DFT results

crystal & theory & remark & formation energy referenced to gas-phase CH4 and H2 [eV] \\
\hline
CH3CH(CH3)CH2C(CH3)CH3 on Ru(0001) & rev-vdW-DF2 & this method missed its lab check & 3.67 \\